With MACE-MPA-0 (machine-learned potential), we obtain for SrPtPb (space group P63/mmc) a lowest zone-center optical phonon frequency (negative if imaginary) of 28.86 cm^-1. With TPSS, we obtain for Re2Se3Te (space group P3m1) a near-Fermi-level density of states (DOS, window half-width ≈ 0.2 eV) of 1.006 states/eV per atom. With WC, we obtain for hafnium monosilicide (HfSi) (space group #194) a near-Fermi-level density of states (DOS, window half-width ≈ 0.2 eV) of 0.179 states/eV per atom and a mean Fermi velocity ⟨vF⟩ of 4.324 10⁵ m/s. With PBEsol, we obtain for BeCdO₄Si (space group #82) (same cell size and shape as BeCdGeO₄) a VRH shear modulus G of 53.72 GPa, an aggregate Young's modulus Y (VRH) of 134.8 GPa, an elastic modulus C11 of 182.8 GPa, an elastic modulus C12 of 65.05 GPa and an elastic modulus C13 of 65.98 GPa.